crystal & system & functional & remark & result \\
\hline
amorphous HfO2 with 6.7 OH per nm² & reaction HfCl4 → HfCl3* + Cl* at a full inhibitor layer of benzoic acid (bound by PhCOOH + OH* → C7H5O2* + H2O; 5.0 per nm²), 1.19 nm² cell, gas at 10 Pa & transition-state theory on HSE06-D3(BJ)//r²SCAN+rVV10 & not checked against measurements; a higher saddle may lie on the way; one patch of a glass that a learned potential made; the product can fall back, so it assumes a further step that takes 1 s; with estimated vibrations & log10 of the net rate per site in s⁻¹, ignoring competing reactions (150 °C) -36.7; log10 of the net rate per site in s⁻¹, ignoring competing reactions (250 °C) -32.3; log10 of the net rate per site in s⁻¹, ignoring competing reactions (350 °C) -29.2 \\
clean TiN(100) & reaction Mo(CO)6 → Mo(CO)5* + CO* at a full inhibitor layer of trichloro(propyl)silane (bound by Si(nPr)Cl3 → SiC3H7Cl2* + Cl*; 1.7 per nm²), less one molecule per cell,, 1.78 nm² cell & optB88-vdW//r²SCAN+rVV10 & not checked against measurements; its electronic state is in doubt & transition-state energy (relative to the separated reactants) -0.45 eV; activation barrier (from the adsorbed state) 0.90 eV; shift of the transition-state energy by the inhibitor (inhibited less uninhibited surface, each at its best site) 0.37 eV; reaction energy (from the separated reactants to the adsorbed products) -0.72 eV \\
clean Ru(0001) surface & TiBr4 adsorbed on a full inhibitor layer of aniline (bound by aniline → C6H6N* + ½ H2; 1.9 per nm²), less one molecule per cell,, 1.57 nm² cell & transition-state theory on optB88-vdW//r²SCAN+rVV10 & not checked against measurements; a better pose may have been missed; with estimated vibrations & Arrhenius activation energy of molecular desorption (400 °C) 1.17 eV; log10 of the rate constant of molecular desorption in s⁻¹ (250 °C) 6.2; log10 of the rate constant of molecular desorption in s⁻¹ (400 °C) 8.7; log10 of the rate constant of molecular desorption in s⁻¹ (550 °C) 10.3 \\
clean Cu(111) surface & reaction Ru(PhEt)(Et-chd) → C16H21Ru* + H* (by C-H scission; Ru(PhEt)(Et-chd) = (1-ethyl-1,4-cyclohexadiene)(ethylbenzene)ruthenium), 1.48 nm² cell, gas at 10 Pa & transition-state theory on r²SCAN+rVV10 & this method missed its lab check on sticking probabilities; a lower path may exist; assumes that the H is carried off; with estimated vibrations & log10 of the net rate per site in s⁻¹, ignoring competing reactions (150 °C) -1.0; log10 of the net rate per site in s⁻¹, ignoring competing reactions (250 °C) 0.0; log10 of the net rate per site in s⁻¹, ignoring competing reactions (350 °C) -0.2; log10 of the net rate per site in s⁻¹, ignoring competing reactions (450 °C) -0.3 \\
Mo native oxide, modeled as a-MoO3 with 4.1 OH/nm² & reaction Ru(tmm)(CO)3 → Ru(tmm)(CO)2* + CO (Ru(tmm)(CO)3 = tricarbonyl(trimethylenemethane)ruthenium) at a full inhibitor layer of pyridine (bound by pyridine → C5H4N* + H*; 2.0 per nm²), 1.46 nm² cell, gas at 10 Pa & transition-state theory on r²SCAN+rVV10 & not checked against measurements; a structure isn't fully relaxed; its electronic state is in doubt; one patch of a glass that a learned potential made; with estimated vibrations & Arrhenius activation energy of the reaction from the adsorbed state (250 °C) 1.78 eV; log10 of the prefactor of the reaction from the adsorbed state in s⁻¹ (250 °C) 14.0; log10 of the rate constant of the reaction from the adsorbed state in s⁻¹ (250 °C) -3.1 \\
amorphous SiO2 surface with an OH density of 4.1 nm⁻² & reaction C6H15Si* + H2 → C6H16Si + H* at a full inhibitor layer of butyl(dimethylamino)dimethylsilane (bound by SiMe2(nBu)(NMe2) + H* → SiC6H15* + C2H7N; 2.1 per nm²), 1.45 nm² cell & ωB97M-V//r²SCAN+rVV10 & r2SCAN+rVV10 missed its lab check on layers' densities and losses; one patch of a glass that a learned potential made; the slab has a lower form & activation barrier (from the adsorbed state) 2.69 eV; transition-state energy (relative to the separated reactants) 2.62 eV; reaction energy (from the separated reactants to the adsorbed products) 1.24 eV; reaction energy (from the separated reactants to the separated products) 1.81 eV; desorption energy of the gaseous product 0.57 eV \\
amorphous Si3N4 with 4.3 NH2 and 4.3 NH per nm², carrying the product of N-H* + Ru(acac)3 → N-Ru(acac)2* + Hacac & reaction Ru(acac)2* + H2 → RuH(acac)* + Hacac, 2.33 nm² cell, gas at 10 Pa & transition-state theory on HSE06-D3(BJ)//r²SCAN+rVV10 & not checked against measurements; a higher saddle may lie on the way; an approximate top, which may be no true saddle; its edge-sharing tetrahedra may be unusually reactive; one patch of a glass that a learned potential made; the slab has a lower form & Arrhenius activation energy of the reaction from the adsorbed state (250 °C) 1.15 eV; log10 of the rate constant of the reaction from the adsorbed state in s⁻¹ (250 °C) -1.0; log10 of the reverse rate constant in s⁻¹ (250 °C) 7.8; log10 of the reaction probability per collision (250 °C) -13.7 \\
clean W(110) surface & reaction [C6H6N]* + HfCpCl3 → Cl* + [C6H6N]Hf(C5H5)Cl2* (HfCpCl3 = trichloro(cyclopentadienyl)hafnium) at a full inhibitor layer of aniline (bound by aniline → C6H6N* + ½ H2; 2.7 per nm²), 1.48 nm² cell & rev-vdW-DF2//r²SCAN+rVV10 & not checked against measurements; an unconfirmed saddle & transition-state energy (relative to the separated reactants) -0.30 eV; activation barrier (from the adsorbed state) 0.36 eV \\
clean Mo(110) surface & H2 adsorbed on a full inhibitor layer of benzenethiol (bound by PhSH → C6H5S* + ½ H2; 2.0 per nm²), 1.54 nm² cell, gas at 10 Pa & transition-state theory on optB88-vdW//r²SCAN+rVV10 & r2SCAN+rVV10 missed its lab check on layers' densities and losses; includes a rearrangement of the surface & log10 of the equilibrium fractional coverage by the intact molecule, ignoring reactions (250 °C) -8.7 \\
uncovered Cu(111) compared with hydroxyl-covered monoclinic ZrO2(-111), bridging OH density 4.5 nm⁻² & initial uptake of (cyclopentadienyl)trimethoxohafnium with no inhibitor, precursor at 10 Pa & transition-state theory on optB88-vdW//r²SCAN+rVV10 (no better than guessing on published processes) & r2SCAN+rVV10 missed its lab check on sticking probabilities; first steps on ideal surfaces, not a film's selectivity; this approach missed its lab check on selectivity; uptake on ZrO2 may be too high & log10 of the uptake rate on Cu(111) over that on ZrO2 (250 °C) -6.0 \\